Calculated properties

r²SCAN gives a (101) slab of UMoSi (Pnma) an adsorption energy of whole H2 in r2SCAN of -0.18 eV. r²SCAN gives the (10-10) surface of ThFeCo4 (P-6m2) an adsorption energy of whole H2 in r2SCAN of -0.14 eV. r²SCAN predicts that a (213̄1) slab of Lu₃AlO₆ (R3̄) has an adsorption energy of whole H2 in r2SCAN of -0.24 eV. r²SCAN predicts that the (100) surface of rock-salt LaP (Fm-3m) has an adsorption energy of whole H2 in r2SCAN of -0.09 eV. r²SCAN gives a (010) slab of YGe₃ (Cmcm) an adsorption energy of whole H2 in r2SCAN of -0.16 eV. r²SCAN gives the (31-1) surface of Zr4Zn2O (C2/m) an adsorption energy of whole H2 in r2SCAN of -0.46 eV. r²SCAN gives a (213̄4) slab of ordered In₁.₅Ga₀.₅O₃ (R3̄) an adsorption energy of whole H2 in r2SCAN of -0.10 eV. r²SCAN gives a (110) slab of pyrochlore Ca₂Ru₂O₇ an adsorption energy of whole H2 in r2SCAN of -0.22 eV.